When the (100) surface of RhCoP [P4/nmm] (3.5 Å film) is calculated with r2SCAN+SOC, the DOS near EF (about ±0.2 eV) is 0.538 states/eV per atom, the max. atomic spin moment ms is 1.158 Bohr magnetons and the magnitude of the largest atomic orbital magnetic moment is 0.055 Bohr magnetons. We ran DFT (LDA) on SrAuCuSi2 [I-4m2] and found that its DOS near EF (about ±0.2 eV) is 0.315 states/eV per atom. When P3Tc2 (1 0 0) [C2/m, no. 12] (20.4 Å film) is calculated with DFT-HSE06, the DOS near EF (about ±0.2 eV) is 0.258 states/eV per atom. We ran r2SCAN+D3(BJ)-ATM on AgBaPdZn (11-20) [R3m, no. 160] (6.7 Å film) and found that its DOS near EF (about ±0.2 eV) is 0.347 states/eV per atom. When Ag4CuIn (0 1 0) [Amm2, no. 38] (5.9 Å film) is calculated with DFT-HSE06 (remark: doubtful), the DOS near EF (about ±0.2 eV) is 0.284 states/eV per atom. When the (100) surface of RuRhNi2 [I-4m2] (5.4 Å film) is calculated with DFT-PBEsol, the DOS near EF (about ±0.2 eV) is 1.730 states/eV per atom. When CaCu2Ge [P63/mmc, no. 194] is calculated with OFR2, the DOS near EF (about ±0.2 eV) is 0.375 states/eV per atom. We ran DFT-PBEsol on InIr2Ti [P4/mmm, no. 123] and found that its DOS near EF (about ±0.2 eV) is 0.436 states/eV per atom, its average Fermi velocity is 5.724 10⁵ m/s, its Voigt–Reuss–Hill shear modulus is 81.77 GPa, its E_VRH is 217.0 GPa, its C11 is 353.9 GPa and its C12 is 101.9 GPa.